I2Sc (Fm-3m)
functional: revPBE
calculated band gap Eg: 0.0 eV

Si5Sn (P3m1), +2.4% (0001) biaxial strain
functional: r2SCAN
frequency of the lowest Γ-point optical mode (negative values denote imaginary frequencies): 72.95 1/cm

CoPb (Pm-3m), on the lattice of CoSn
functional: PET-OMat-S (machine-learned potential)
polycrystalline longitudinal elastic wave velocity vl: 3.578 km/s
aggregate shear-wave velocity VS: 1.231 km/s
Debye temperature ΘD from the average sound velocity: 166.4 K

Janus SSeSn (P3m1), ordered P3m1 structure with 50% unlike-atom pairs
functional: LDA
remark: doubtful: it includes the strain energy of another functional's geometry
E_rel (reference: P3m1 ordering, 40% unlike pairs): 0.441 meV per atom

ZrSSe, sheet
functional: HSEsol
E_vac − E_CBM: 5.2 eV

Al5As4P (R3m)
functional: r2SCAN
CBM effective mass: 0.32 mₑ

O8Ti3W (P1)
functional: PBE
net magnetic moment μ: 0.1 μ_B/atom

MnSi2Ti (Pmn21)
functional: PBEsol
formation energy per atom: -0.6 eV per atom

N4Nb2TaZr (P-6m2), -1.5% uniaxial deformation along [0001]
functional: r2SCAN
cell volume per atom: 11 A^3/atom

GaInSTe (Pm), under biaxial strain of +2.4% in the (001) plane, other dimensions fixed
functional: r2SCAN
orientationally averaged effective hole mass (harmonic average): 1.512 mₑ

fcc Ir (Fm-3m), -0.75% biaxial strain in the (111) plane
functional: GFN1-xTB (tight binding)
elastic strain energy: 1.742 meV per atom
half-trace of the in-plane stress tensor (compression negative): -3.021 GPa

Cd2N4WZn (Pc), -1.5% (001) biaxial strain
functional: r2SCAN
a: 5.528 Å
unit-cell edge length b: 5.795 Å
cell length c: 8.924 Å
volumetric mass density: 7.811 g/cm3
average nearest-neighbor distance ⟨dNN⟩: 1.986 Å
distance from tungsten to the closest atom in its first coordination shell: 1.862 Å

NbS2Se2W, nanosheet, biaxially strained in plane by +0.75%
functional: PBEsol
average nearest-neighbor distance ⟨dNN⟩: 2.455 Å
thickness t measured between outermost atomic centres: 3.226 Å
distance from tungsten to the closest atom in its first coordination shell: 2.400 Å
longest W–X distance (X = first-shell neighbor): 2.545 Å

InSScTe2, nanosheet, biaxially strained in plane by +2%
functional: PBEsol
remark: doubtful
E_vac − E_CBM: 4.8 eV

Li7Sn2 (Cmmm)
functional: rev-vdW-DF2
average DOS within approximately ±0.4 eV of the Fermi level: 0.179 states/eV per atom

AgCaO4P (Cmcm)
functional: PBEsol
formation energy per atom: -2.3 eV per atom